crystal & case & theory & remark & result \\
\hline
atomic carbon adsorbed on ruthenium (0001) with oxygen preadsorbed at 3.9 atoms/nm² & supercell area of 1.02 nm² & r2SCAN+rVV10//rev-vdW-DF2 & the same calculation in rev-vdW-DF2 missed its lab check on clean surfaces & formation energy (against CH4(g) and H2(g)) 1.97 eV; change in adsorption energy from the clean surface (positive if weaker) 0.84 eV \\
HCl-mediated Si–N bond cleavage in the Si(NHSiH3)2F-NHSiH3 cluster model of SiN_x in water & explicit solvation by 3 extra waters, 1 molar etchant in preassociated form, associative channel, distinct from the lowest channel identified & PBE0-D3(BJ)/SMD//B3LYP-D4 & this method missed its lab check; ωB97M-V's Si-N barriers are far below those from measured etch rates & Gibbs energy barrier at 25 °C (largest rise from the reactants or any minimum reached first) 57.4 kJ/mol \\